Computed values

compound & system & theory & remark & lowest segregation energy, referenced to a substitutional site in bulk Ru (negative values favour segregation) [eV] \\
\hline
sulfur at the coincidence-lattice interface between Ru(0001) and the N-terminated (000$\bar{1}$) face of wurtzite-structure AlN & A = 0.76 nm² per solute, coincidence lattice of 4:3 surface meshes, azimuthal rotation 30°, AlN strained by 0.5% and 0.5% & RPBE & not checked against measurements; an idealized interface, with no sites tried inside the AlN & -2.21 \\